compound  theory  stretched C-H bond length in the TS geometry (bond breaking) [angstrom]  absolute value of the transition-state imaginary frequency, frozen slab [cm-1]  Q_ads^TS (Bader, net) [e]  ZPVE correction to the forward barrier height [eV]
*CH3NHC → *CH2NHC + *H over Ir(111)  rev-vdW-DF2  1.79  534  -0.10  -0.13